1. Ba3SiBr2 [Immm]: TASK calculated energy gap 0.68 eV
2. TiMoIr₂Co₄ [No. 38]: AM05 calculated energy gap 0.00 eV
3. Ti7As [I4/mmm]: RPA@r²SCAN E_form -0.20 eV/atom
4. CaTiPb₂O₆ [No. 99], with the lattice vectors of BaTiPb₂O₆: DFT (r2SCAN) electron band mass 0.33 m_0